1. tetragonal TiRu₄Sn₃ (I4/mmm): r²SCAN density of states at the Fermi level with spin-orbit coupling 0.13 per eV per atom
2. trigonal Rb₃CdMn₂Cl₉ (P-3m1): HSE calculated energy gap 4.17 eV